First-principles data

RPBE ΔSCF on r2SCAN+rVV10 geometries predicts that a surface Ta atom (bonded to H and 3 N, and to O of the adsorbate; level with the adsorbate-free surface's top heavy atom; one of 2 alike) beside reacted MeOH (split into CH3O (on Ta) and H (on Ta)) on bare θ-TaN(0001), ending in Ta (coverage 1.12 per nm²) (remark: its lab check passed, but had no case like this; the surface is metastable, as it has a lower form; other products may be lower) has a Ta 4f7/2 chemical shift referenced to the substrate's own Ta 4f7/2 line of -0.37 eV.